Computed values

[SOGGA] AgAsS in Pnma, Bi substituting for As (Bi_As), 1 in 8: calculated gap between the highest occupied and lowest unoccupied levels = 0.000 eV
[PBEsol] Al5P2As2Sb in R3m, Bi substituting for P (Bi_P) (site 1 of 2), 1 in 8: calculated gap between the highest occupied and lowest unoccupied levels = 0.149 eV
[HSE06] Ge11Si5 in Cm, neutral Si vacancy (V_Si) (site 3 of 5), 48-atom cell (remark: doubtful: the moment doesn't fit the electron count, so bands are partly filled on this k-mesh): calculated gap between the highest occupied and lowest unoccupied levels = 0.000 eV, total magnetization of the cell = 1 μB, highest spin magnetic moment among all atomic sites = 0.146 μB
[LDA] InGa3TeSe3 in P1, S substituting for Se (S_Se) (site 6 of 6), 1 in 12: calculated gap between the highest occupied and lowest unoccupied levels = 0.072 eV
[MS0] Pb3Sn3S2Se4 in P-3m1, Al substituting for Sn (Al_Sn) (site 1 of 2), 1 in 12: calculated gap between the highest occupied and lowest unoccupied levels = 0.000 eV
[vdW-DF-cx] InAl5P3Sb3 in P3m1, neutral Sb vacancy (V_Sb) (site 1 of 3), 48-atom cell: calculated gap between the highest occupied and lowest unoccupied levels = 0.000 eV
[PBEsol] InAlAsSb in Cm, neutral As vacancy (V_As) (site 3 of 4), 32-atom cell: calculated gap between the highest occupied and lowest unoccupied levels = 0.000 eV
[HSE06] Ta3Zn2N in P4_132, Zr substituting for Ta (Zr_Ta), 1 in 12: calculated gap between the highest occupied and lowest unoccupied levels = 0.000 eV
[HSE06+D3(BJ)] SnTeS4 in Pmn21, Ga substituting for Te, 1 in 4: calculated gap between the highest occupied and lowest unoccupied levels = 0.000 eV
[vdW-DF-C09] Ba2LaRuO6 in P-1, Mg substituting for La (Mg_La), 1 in 4 (remark: not the ground state): calculated gap between the highest occupied and lowest unoccupied levels = 0.000 eV
[r²SCAN] In4AsSb3 in I-42m, neutral antisite Sb on the As sublattice (Sb_As), 32-atom cell: calculated gap between the highest occupied and lowest unoccupied levels = 0.025 eV
[RS-DDH] CdZn7S5Se3 in P3m1, Sb substituting for S (site 2 of 5), 1 in 15: calculated gap between the highest occupied and lowest unoccupied levels = 0.000 eV
[r2SCAN+rVV10] 2H-WS2, Mg substituting for W (Mg_W), 1 in 8: calculated gap between the highest occupied and lowest unoccupied levels = 0.000 eV
[HSE06] YHfCoAs2 in P6_3mc, neutral antisite As on the Hf sublattice (As_Hf), 30-atom cell: calculated gap between the highest occupied and lowest unoccupied levels = 0.000 eV
[PBEsol] Ge4Si3 in I-4m2, neutral Si vacancy (site 3 of 3), 28-atom cell: calculated gap between the highest occupied and lowest unoccupied levels = 0.000 eV
[WC] InAl3P2As2 in Pm, neutral native P interstitial (P_i), 32-atom cell: calculated gap between the highest occupied and lowest unoccupied levels = 0.000 eV